Formula & Case & Functional & Remark & Result \\
\hline
Pca2_1 Hf0.5Zr0.5O2(111) ferroelectric capacitor with Pt(111) electrodes under short-circuit boundary conditions & 6 cation planes thick, ordered alloy, fcc Pt strained to fit the film, abrupt single-domain model, polarization counted from cubic fluorite, polarized from bottom to top, with one O vacancy just above cation plane 4 from the bottom (by its place in the cubic fluorite), on a site that is threefold in the bulk, one per 45 Å², neutral cell & r²SCAN+rVV10 & not checked against measurements; an electrode reconstructed; the defect may be spread over several sites & defect-induced Bader electron gain of the bottom electrode's own atoms 0.78; net electrons gained by the top electrode's host atoms from the defect (QTAIM) 0.16 \\
single interstitial Ir atom in a-Sc2O3 & charge +1, mean over cells & DFT (r2SCAN) & a learned potential made the glass; a saddle is unconfirmed & QTAIM charge of Ir at the transition state of migration 0.45 e; total magnetisation at the diffusion saddle point 0.0 Bohr magnetons; shortest interatomic distance to Ir at the migration transition state 2.00 Å; E_strain(TS) of the amorphous host, migration 4.12 eV \\
aqueous conversion of [Pb(C6H6O7)(H2O)5] (distorted pentagonal pyramidal, singlet, ligand bound by 1 carboxyl O, protonated at alcohol O and carboxyl O) to [Pb(C6H6O7)] (trigonal pyramidal, singlet, ligand bound by 1 alcohol OH and 2 carboxyl O, protonated at carboxyl O and coordinated alcohol O) & balanced by liquid water; ligand, in any protonation state: citrate & ωB97M-V/SMD//B3LYP-D4 with no outer waters & not checked against measurements & ΔG⦵ at 25 °C -24.9 kJ mol⁻¹ \\
amorphous InGaZnO_x (In/Ga/Zn molar ratio 1/3/6) & O atom (bonded to 1 Ga and 3 Zn; 2.56 Å from the defect) at an O vacancy holding one H (charge -1; as H on metal; the missing O was bonded to 4 Zn; nearest metals Zn at 1.6 Å, Zn at 1.8 Å, Zn at 1.8 Å, Zn at 2.3 Å and Zn at 3.1 Å) & DFT (r2SCAN) & not checked against measurements; a learned potential made the glass; metals trap two of the electrons, and in HSE06 such forms are almost never as stable as charge +1; without the cell's charged background, about 0.2 eV higher per unit of positive charge; with the core hole its sign may differ & initial-state ΔBE(O 1s) vs. the O mean in the defect-free film 0.30 eV; ΔEB(O 1s, initial state) with respect to the same site in the defect-free cell 0.03 eV \\